Ti2AlSn (I-4m2) | optPBE-vdW | V/N 18.0 Å^3/atom
BeTe (P42/mnm) | HSE06 | V/N 23.5 Å^3/atom
Rb2Cd2SnTe4 (C2/m) | r²SCAN+SOC | V/N 36.9 Å^3/atom
HgCaO2 (R-3m, rhombohedral), +3% uniaxial strain parallel to [11-20] | HSE06 | V/N 17.9 Å^3/atom
Al2RhRu2Mo (P4mm, tetragonal) | r2SCAN | V/N 13.7 Å^3/atom
SrPtO3 (Imma), +2% biaxial strain in the (100) plane | HISS | V/N 12.4 Å^3/atom
Mo5La (P4/mmm, tetragonal) | HSE06 | V/N 17.9 Å^3/atom
Al5CuHf (P4/mmm, tetragonal) | LDA | V/N 15.9 Å^3/atom
Al5In2As6P (R3m, rhombohedral) | PBEsol | V/N 23.9 Å^3/atom
TiCdAg2Te4 (I-42m, tetragonal) | r2SCAN | V/N 32.5 Å^3/atom
Zn3Be2S2Se3 (R3m, rhombohedral) | PBEsol | V/N 19.0 Å^3/atom
ordered Zn0.5Cd0.5Se0.25S0.75 (P1, triclinic) | r2SCAN | V/N 22.4 Å^3/atom